With DFT (r2SCAN), we obtain for an In atom (bonded to 5 O; 2.56 Å from the defect) at an O vacancy holding one H (charge -1; as H on metal; the missing O was bonded to 2 In and 1 Ga; nearest metals In at 1.6 Å, In at 2.0 Å, In at 2.9 Å, In at 3.5 Å and Ga at 3.5 Å) in amorphous InGaZnO4 of low density (5.24 g/cm³) (remark: such values missed their lab check, which had only other elements; a learned potential made the glass; metals trap two of the electrons, and in HSE06 such forms are almost never as stable as charge +1) a ¹¹⁵In quadrupole coupling C_Q (eQV_zz/h) of 340 MHz and an electric field gradient asymmetry parameter of 0.48.